DFT results

At the HSE06 level, a defect pair of a magnesium substitutional on hafnium and a tungsten substitutional on hafnium in m-HfO2 (charge +1, spin 1/2, about C1 symmetry, nucleus: O with 1 Mg at 2.16 Å and 2 Hf at 2.17 to 2.24 Å, with the most spin) (remark: this charge is never the stable one) shows a principal component of A(¹⁷O) with the smallest absolute value of 83.0 MHz, a ¹⁷O principal hyperfine coupling constant (middle by magnitude) of 83.8 MHz, an oxygen-17 hyperfine interaction tensor eigenvalue farthest from zero of -302 MHz and a core-polarisation term of the isotropic ¹⁷O HFCC of 109 MHz.